PBEsol gives Nb substituting for Ti (next to 2 As, 3 Ga and 10 Ti) in Ti10Ga3As3 (space group P-62m) (1 in 20) a substitutional energy of 0.41 eV. r2SCAN+SOC predicts that a Pt atom occupying a Sn lattice site in Ca2SnO4 (calcium orthostannate) (space group #55) (1 of 4 replaced) (remark: doubtful: it includes the strain energy of another functional's geometry) has a substitutional energy of 3.56 eV. PET-OMAD-S (machine-learned potential) gives Cd substituting for Cu in Cu2HgSnTe4 (space group I-42m) (1 in 8) a substitutional energy of -0.32 eV. r2SCAN predicts that an Ag atom occupying a Mg lattice site in InScMgCa (space group #216) (1 of 8 replaced) has a substitutional energy of -0.53 eV. r2SCAN+rVV10 predicts that a P atom occupying an O lattice site (site 1 of 6) in CoI2O6 (space group #4) (1 of 24 replaced) (remark: doubtful: it includes the strain energy of another functional's geometry) has a substitutional energy of 4.30 eV. r2SCAN predicts that a Si atom occupying a Bi lattice site in AlBi2ScO6 (space group #14) (1 of 8 replaced) (remark: doubtful) has a substitutional energy of -2.20 eV. PBEsol gives Zn substituting for Cu in Cu2CoSnSe4 (space group I-42m) (1 in 8) a substitutional energy of -0.53 eV. PBEsol predicts that a Zr atom occupying a Ta lattice site (3-fold site) in NbTa2N3 (space group #174) (1 of 12 replaced) has a substitutional energy of -0.83 eV.